At the PBEsol level, LaNiPdAs2 (I-4m2, #119) ((110) biaxial strain, ε_∥ = +1.5%, ε_⊥ = 0) (remark: without LO-TO splitting) shows a maximum zone-center phonon frequency (no LO-TO splitting) of 224 cm-1.
According to PBEsol, ScGaAl2N4 (P2/m, #10) has a static dielectric constant ε_0 of 34.
According to HSE06, BaSrCu2Cr2As4 (C222, #21) has a magnetization M of 0.6 μB per atom.
According to HSE03, PdMg5 (P-62m, #189) has a volume of 20 Å^3/atom.
At the PET-OMat-S (machine-learned potential) level, K3Na6As2P (Immm, #71) (-3% (010) biaxial strain) shows a lowest optical-branch frequency at the BZ center (negative for an imaginary mode) of 59.14 cm-1.
At the LDA level, NaLiSO4 (sodium lithium sulfate) (I-4, #82) shows a CBM effective mass of 0.59 mₑ.
At the DSH level, Ba2SeTe (R-3m) shows a calculated energy gap of 3.0 eV.
At the PBEsol level, AlNbO4 (aluminium niobate) (F-43m, #216) shows a Voigt-Reuss-Hill Poisson ratio ν_VRH of 0.401, a longitudinal wave speed c_L in a polycrystal of 7.586 km s⁻¹, a transverse sound velocity v_t of the polycrystalline aggregate of 3.089 km s⁻¹ and a Debye temperature from elastic wave velocities of 362.6 K.